Simulation summary

IrSSi (P2₁/c)
functional: HSE06
calculated band gap: 1.84 eV

Br₃GeI₃Na₂Sn(21̄1̄6) (R3)
functional: r2SCAN+rVV10
surface energy: 0.19 J/m²

Cs5KTi2O7 (P-1)
functional: r²SCAN
density: 4.33 g/cm³
energy above competing phases: 4 meV/atom
cohesive energy: 4.63 eV/atom

Bi₃MgO₈Zn₂ (P1̄)
functional: r²SCAN
volume: 14.6 Å³ per atom

LiAuSn (P63/mmc)
functional: r²SCAN
formation energy: -0.42 eV per atom

SrAl4 (I4/mmm)
functional: r²SCAN
density: 2.92 g/cm³
energy above competing phases: -68 meV/atom
cohesive energy: 3.49 eV/atom
states at Fermi level: 0.25 per eV per atom
experiment: density = 2.948 g/cm³ (X-ray density)

Zr10Rh9CuSn2Bi8 (P-4), temperature: 900, bands: hse06, carriers: electrons, doping: 19
functional: strained cells' levels (r2SCAN, without spin-orbit coupling)
electrons' deformation potential: 0.7 eV

ordered Mg₀.₂₅Cd₀.₇₅Te (P4̄3m)
functional: r2SCAN+rVV10, harmonic
root-mean-square displacement of Te along one axis at 298 K by r2SCAN with dispersion forces: 0.132 Å

As₆CTm₈(100) (Fm3̄m)
functional: r²SCAN
surface energy: 0.79 J/m²

As₆Be₂Zn₇ (P1̄)
functional: r²SCAN
volume: 19.0 Å³ per atom

Al₂S₃ (Pnma)
functional: r²SCAN
lattice thermal conductivity in its best direction at 300 K by the Boltzmann equation in r2SCAN: 15.11 W/(m K)

Mn₂O₂₁Pb₇Si₆ (P1̄)
functional: r²SCAN
formation energy: -2.26 eV per atom

Cs₂InNa₃O₄ (P2₁/c)
functional: r²SCAN
density: 4.55 g/cm³
energy above competing phases: -25 meV/atom
cohesive energy: 3.37 eV/atom

Ag9Zn2Si2 (I-43m)
functional: r²SCAN
formation energy: 0.09 eV per atom

RbNaSn2Sb2 (P3m1), temperature: 600, bands: hse06, carriers: electrons, doping: 19
functional: AMSET without the carriers' screening of phonons (r2SCAN's bands fitted to HSE06's, with spin-orbit coupling)
Seebeck coefficient with 10¹⁹ electrons per cm³ at 600 K by AMSET: -358 μV/K
peak power factor with electrons at 600 K by AMSET: 39.8 μW/(cm K²)
peak power factor with electrons at 600 K by AMSET along the best axis: 49.2 μW/(cm K²)
ratio of the best axis's peak power factor with electrons at 600 K by AMSET to the worst axis's at that doping: 2.3
peak figure of merit with electrons at 600 K for an assumed lattice: 1.26

GeNiS (Pbca)
functional: r2SCAN+rVV10
free path beyond which half of the heat is carried at 300 K by the Boltzmann equation in r2SCAN: 82.1 nm
share of the heat-carrying phonons' scattering that is by four-phonon collisions at 300 K by the Boltzmann equation in r2SCAN: 3.0 %